First-principles data

amorphous InGaZnO4 quenched at 270 K/ps, O atom (bonded to 1 In, 2 Ga and 1 Zn; 3.69 Å from the defect) at interstitial H (charge -1; as H on metal; nearest metals Ga at 1.6 Å, Ga at 2.0 Å, In at 2.6 Å, Zn at 3.5 Å and Zn at 3.5 Å) / HSE06 on r2SCAN geometries (remark: such values missed their lab check; a learned potential made the glass; usually not the lowest form at this charge) / C_Q(¹⁷O): -3.18 MHz